1. NiVO4 [C2/c, monoclinic]: r2SCAN-L largest single-site spin moment (m_max) 0.819 μ_B
2. Mg2SiO4 (magnesium orthosilicate) [Cmc21, orthorhombic], Rh_Si defect, substitution level 1/6: HSE06 hybrid DFT (remark: doubtful: it includes the strain energy of another functional's geometry) substitution energy E_sub 6.09 eV